{"formula": "adsorbate-free W(110)", "case": "C atom (bonded to 2 C and S, and to W of the surface) of intact adsorbed PhSH, coverage 0.88 per nm²", "xc": "PBEsol ΔSCF on r2SCAN+rVV10 geometries", "remark": "not checked against measurements; at best metastable, as a reacted form is lower", "core-level C 1s binding-energy shift (relative to C bonded to 2 C and S in gaseous PhSH, after adding the adsorbate-free surface's work function) [eV]": -1.48}
{"formula": "Sn(NMe2)4 adsorbed on bare Si0.5Ge0.5(100), with buckled dimers (p(2×2))", "case": "coverage 0.82 per nm², intact", "xc": "r2SCAN+rVV10", "remark": "one random arrangement of the alloy; at best metastable, as a reacted form is lower in r2SCAN+rVV10", "net Bader charge on the adsorbate [e]": -0.15, "vacuum level shift on adsorption [eV]": -1.10}
{"formula": "reaction CHCHCHCH* + O* → CHCHCHC* + OH* on the Mo(110) surface", "xc": "rev-vdW-DF2", "remark": "this method missed its lab check", "activation barrier from the separately adsorbed reactants [eV]": 1.25}
{"formula": "the gas-phase reaction AlEt2Cl → AlEt2 + Cl", "xc": "a collision-limit estimate on ωB97M(2)//PBE0-D3(BJ)", "remark": "not checked against measurements", "log10 of an upper bound on the high-pressure rate constant in s⁻¹ (200 °C)": -39.9, "log10 of an upper bound on the high-pressure rate constant in s⁻¹ (300 °C)": -30.0, "log10 of an upper bound on the high-pressure rate constant in s⁻¹ (400 °C)": -23.1}
{"formula": "amorphous phase of In-Ga-Zn-O with 4:1:1 cation stoichiometry", "case": "O atom (bonded to 4 In; 3.38 Å from the defect) at an O vacancy (charge +2; the missing O was bonded to 3 In and 1 Ga; nearest metals In at 2.2 Å, In at 2.4 Å, Ga at 2.6 Å, In at 2.8 Å and In at 3.8 Å)", "xc": "r2SCAN meta-GGA", "remark": "such values missed their lab check; a learned potential made the glass", "quadrupole coupling C_Q of ¹⁷O [MHz]": -2.51, "field-gradient asymmetry η": 0.65}
{"formula": "HfO2:(La,Nb) in the polar Pca2₁ phase, on 12.5% and 12.5% of cation sites respectively", "case": "stress-free, one quasi-random Hf24La4Nb4O64 cell, single domain, axis 1 the long one and 3 along the polarization as counted from fluorite", "xc": "r2SCAN+rVV10", "remark": "not checked against measurements", "elastic constant C11 [GPa]": 250, "elastic constant C22 [GPa]": 357, "elastic constant C33 [GPa]": 302, "elastic constant C23 [GPa]": 116, "elastic constant C13 [GPa]": 61, "elastic constant C12 [GPa]": 107}
{"formula": "titanium disilicide", "sg": "Fddd, orthorhombic", "case": "Br bound to the Si vacancy, Br next to 5 Ti and 9 Si", "xc": "r2SCAN meta-GGA", "vibrational energy ħω of Br in the fixed host (lowest of three modes) [meV]": 22, "vibrational energy ħω of Br in the fixed host (middle of three modes) [meV]": 23, "vibrational energy ħω of Br in the fixed host (highest of three modes) [meV]": 25}
{"formula": "the gas-phase ion-pair formation e⁻ + GeHF3 → GeF3⁺ + H⁻ + e⁻", "xc": "r2SCAN-D4//ωB97X-D3(BJ)", "remark": "not checked against measurements", "thermochemical threshold energy at 0 K [eV]": 12.98}